Simulation summary

r2SCAN gives the zirconium copper silicide Zr₃Cu₄Si₆ in I4/mmm, no. 139 a resistivity times mean free path along worst axis of 52.1 ×10⁻¹⁶ Ω m².
r2SCAN gives intermetallic Au₃GaSn in C2/m, no. 12 a resistivity times mean free path along worst axis of 16.5 ×10⁻¹⁶ Ω m².
r2SCAN predicts that intermetallic AuZn in P2/m, no. 10 has a resistivity times mean free path along worst axis of 9.26 ×10⁻¹⁶ Ω m².
r2SCAN gives intermetallic Hf₆Rh₅Ir in Immm, no. 71 a resistivity times mean free path along worst axis of 13.5 ×10⁻¹⁶ Ω m².
r2SCAN gives Ca2Ag7Zn in P-4m2 a resistivity times mean free path along worst axis of 16.6 ×10⁻¹⁶ Ω m².
r2SCAN gives intermetallic Ti₅PdZn₄ in Pmmm, no. 47 a resistivity times mean free path along worst axis of 17.6 ×10⁻¹⁶ Ω m².
r2SCAN+rVV10 gives intermetallic BaSrCu in Pm, no. 6 a resistivity times mean free path along worst axis of 65.0 ×10⁻¹⁶ Ω m² and a spin polarisation of current of 20 %.
r2SCAN predicts that intermetallic BaSr₄In in P4/mmm, no. 123 has a resistivity times mean free path along worst axis of 538 ×10⁻¹⁶ Ω m².
r2SCAN gives the strontium zinc rhodium oxide Sr₃ZnRhO₆ in R3̄c, no. 167 a resistivity times mean free path along worst axis of 170 ×10⁻¹⁶ Ω m² and a spin polarisation of current of -100 %.
r2SCAN gives the barium magnesium iridium germanide Ba₂MgIr₄Ge₄ in Cmcm, no. 63 a resistivity times mean free path along worst axis of 170 ×10⁻¹⁶ Ω m².
r2SCAN predicts that CePt2Zn in P63/mmc has a resistivity times mean free path along worst axis of 24.3 ×10⁻¹⁶ Ω m².
r2SCAN predicts that BaSrAu3 in Cmcm has a resistivity times mean free path along worst axis of 33.4 ×10⁻¹⁶ Ω m².
r2SCAN gives ZrCoP in P63/mmc a resistivity times mean free path along worst axis of 15.1 ×10⁻¹⁶ Ω m².
r2SCAN gives intermetallic CaSc₂Ga₉ in P4/mmm, no. 123 a resistivity times mean free path along worst axis of 11.4 ×10⁻¹⁶ Ω m².
r2SCAN predicts that intermetallic ScCr₄Al₈ in I4/mmm, no. 139 has a resistivity times mean free path along worst axis of 59.9 ×10⁻¹⁶ Ω m².
r2SCAN gives intermetallic LaY₃Pd₁₂ in P4/mmm, no. 123 a resistivity times mean free path along worst axis of 21.9 ×10⁻¹⁶ Ω m².